RPBE predicts that Zr diffusion along the Σ7 (21-30)[0001] symmetric tilt grain boundary in hcp Ru (remark: the same calculation in r2SCAN missed its lab check) has an E$_{segr}$ vs the solute in its ground-state site in bulk Ru (<0 = bound) of -2.02 eV.